Formula; Symmetry; Case; Functional; Result
In3GaAlSb5; Cm; uniaxially strained by +1% along [100]; GGA-PBE; "longest distance from Ga to its first shell of neighbours 2.735 Å; mean transverse strain -0.218 %"
In3GaAl2Sb6; Cm; +0.8% biaxial strain in the (100) plane; GGA-PBEsol; "longest distance from Ga to its first shell of neighbours 2.722 Å; strain normal to the (100) plane -0.520 %"
GaInAsSb; C2/m; P = 4 GPa; GGA-PBEsol; "longest distance from Ga to its first shell of neighbours 3.032 Å; change in volume -5.284 %"
InGa2P3; Imm2; P = 4 GPa; GGA-PBEsol; "longest distance from Ga to its first shell of neighbours 2.336 Å; change in volume -4.511 %"
ThCoGa4; Cmcm; -1.5% uniaxial strain along [001]; r2SCAN meta-GGA; "longest distance from Ga to its first shell of neighbours 3.229 Å; mean transverse strain 0.490 %"
Ga3As2Sb; Imm2; biaxially strained by +0.75% in the (001) plane; GGA-PBEsol; "longest distance from Ga to its first shell of neighbours 2.645 Å; strain normal to the (001) plane -0.680 %"
ZnGaAlO4; Imma; biaxially strained by +0.5% in the (001) plane; GGA-PBEsol; "longest distance from Ga to its first shell of neighbours 1.996 Å; strain normal to the (001) plane -0.561 %"
In4GaSb5; Imm2; uniaxially strained by +1.2% along [001]; r2SCAN meta-GGA; "longest distance from Ga to its first shell of neighbours 2.721 Å; mean transverse strain -0.386 %"
GaAlN2; Pmn21; +0.8% biaxial strain in the (001) plane; GGA-PBE; "longest distance from Ga to its first shell of neighbours 1.990 Å; strain normal to the (001) plane -0.382 %"
AlGa2N3; Cc; uniaxially strained by -1% along [100]; GGA-PBEsol; "longest distance from Ga to its first shell of neighbours 1.953 Å; mean transverse strain 0.253 %"
Ga5P2AsSb2; Cm; uniaxially strained by -1.5% along [001]; GGA-PBEsol; "longest distance from Ga to its first shell of neighbours 2.632 Å; mean transverse strain 0.300 %"
Ca5Ga2As6; Pbam; at 1 GPa; r2SCAN meta-GGA; "longest distance from Ga to its first shell of neighbours 2.671 Å; change in volume -1.787 %"
Nb5Ga13; Cmmm; -2% uniaxial strain along [001]; GGA-PBE; "longest distance from Ga to its first shell of neighbours 3.232 Å; mean transverse strain 0.701 %"
GaAl5As6; Cm; uniaxially strained by -2% along [100]; GGA-PBE; "longest distance from Ga to its first shell of neighbours 2.496 Å; mean transverse strain 0.521 %"
In2GaAl3P2N4; P1; biaxially strained by +3.6% in the (001) plane; GGA-PBE; "longest distance from Ga to its first shell of neighbours 2.322 Å; strain normal to the (001) plane -2.232 %"
InGa3N4; Pm; uniaxially strained by -1% along [010]; GGA-PBE; "longest distance from Ga to its first shell of neighbours 2.018 Å; mean transverse strain 0.241 %"
Mn4GaAlB4; C2/m; biaxially strained by +1% in the (010) plane; GGA-PBE; "longest distance from Ga to its first shell of neighbours 2.925 Å; strain normal to the (010) plane -0.571 %"
Na9Ga4; Cmcm; -1.5% biaxial strain in the (001) plane; r2SCAN meta-GGA; "longest distance from Ga to its first shell of neighbours 2.476 Å; strain normal to the (001) plane 0.349 %"
Sc2AlGaO6; Cm; biaxially strained by -1.2% in the (010) plane; GGA-PBE; "longest distance from Ga to its first shell of neighbours 1.932 Å; strain normal to the (010) plane 0.660 %"
Ga2AlAs2Sb; Cm; uniaxially strained by -0.75% along [001]; GGA-PBE; "longest distance from Ga to its first shell of neighbours 2.670 Å; mean transverse strain 0.233 %"
In4GaAlN6; Cm; uniaxially strained by -2.4% along [100]; r2SCAN meta-GGA; "longest distance from Ga to its first shell of neighbours 1.967 Å; mean transverse strain 0.717 %"
In2Ga2SbBi3; Pm; -1.2% biaxial strain in the (001) plane; GGA-PBEsol; "longest distance from Ga to its first shell of neighbours 2.998 Å; strain normal to the (001) plane 1.805 %"
Ga2TeSe; Fmmm; -; GGA-PBE; longest distance from Ga to its first shell of neighbours 3.421 Å
InGa5N6; Cm; +2% uniaxial strain along [100]; GGA-PBEsol; "longest distance from Ga to its first shell of neighbours 2.001 Å; mean transverse strain -0.544 %"